Calculated properties

[r²SCAN] GaRhHfMg [F-43m, cubic]: optical constant n at 193 nm = 1.460, optical extinction coefficient at a wavelength of 193 nm = 2.310
[rSCAN] ordered MgHf0.25Zr0.75RhGa [P-43m, cubic]: optical constant n at 193 nm = 1.283, optical extinction coefficient at a wavelength of 193 nm = 2.103